Computed values

Formula; Symmetry; Method; Debye temperature from elastic constants [K]
O10Sn3Zn2Zr; Cm; PBEsol; 422.2
ordered Zr0.75Ti0.25NiGe; P-43m; HSE06; 463.5
MnMoTa2; P4/mmm; PBEsol; 347.5
scandium niobate; Cmcm; MACE-MPA-0 (machine-learned potential); 420.7
In2SbSe; C2/m; r2SCAN; 238.9
ordered Cd0.6Zn0.4Te; Cm; r2SCAN; 184.0
RbLi2BiCl6; R-3; PBEsol; 172.2
PdAgZn2; P4/mmm; PBEsol; 248.8
TaNb3C2; Pmn21; PBEsol; 514.4
Mo2TaTi2W; P4/mmm; r2SCAN; 229.1
Nb2NiSi2; C2/m; HSE06; 603.3
SSeTeY2; Imm2; PBEsol; 239.1